First-principles data

amorphous InGaZnO4 quenched at 3 K/ps, Ga atom (bonded to 4 O; 2.50 Å from the defect) at interstitial H (charge -1; as a hydroxyl; nearest metals Ga at 2.4 Å, Ga at 2.5 Å, Zn at 2.5 Å, Ga at 2.6 Å and In at 2.7 Å) by HSE06 on r2SCAN geometries (remark: such values missed their lab check; a learned potential made the glass; metals trap two of the electrons, and in HSE06 such forms are almost never as stable as charge +1; includes a lasting rearrangement of the glass) -> quadrupole coupling C_Q of ⁷¹Ga -8.4 MHz